| formula | space group | method | formation enthalpy [eV per atom] |
|---|---|---|---|
| RhPdCuSn intermetallic | F4̄3m, cubic | DFT-r2SCAN | -0.4 |
| C6H6ONBr | P21 | r2SCAN+rVV10 | -0.1 |
| potassium lead neptunium oxide (K₄PbNp₃O₁₂) | Im3̄m, cubic | r2SCAN+U | -2.6 |
| silver copper fluoride (AgCu₃F₇) | P1̄, triclinic | DFT-r2SCAN | -1.6 |
| RbSrI₂Br | P4/mmm, tetragonal | r2SCAN+rVV10 | -1.9 |
| nickel palladium arsenide (NiPd₂As₄) | C2/m, monoclinic | DFT-r2SCAN | -0.3 |
| Sr₈In₂Sn intermetallic | C2/m, monoclinic | DFT-r2SCAN | -0.4 |
| ZrMoFe intermetallic | Amm2, orthorhombic | DFT-r2SCAN | -0.1 |
| titanium gold carbide (Ti₂AuC) | R3̄m, rhombohedral | DFT-r2SCAN | -0.7 |
| scandium cobalt silicide (Sc₂CoSi) | Amm2, orthorhombic | DFT-r2SCAN | -0.5 |
| Ni₂GaAl₃ intermetallic | P4̄m2, tetragonal | DFT-r2SCAN | -0.4 |
| C17H16N2O4S | P-1 | r2SCAN+rVV10 | -0.2 |
| Rb₂LiBrF₆ | Pmmn, orthorhombic | DFT-r2SCAN | -2.2 |
| protactinium iron nickel hydride (PaFeNiH₆) | P6̄m2, hexagonal | DFT-r2SCAN | -0.2 |
| MgAgSn intermetallic | I4/mmm, tetragonal | DFT-r2SCAN | -0.1 |
| lanthanum ruthenium silicide (La₂RuSi) | Amm2, orthorhombic | DFT-r2SCAN | -0.6 |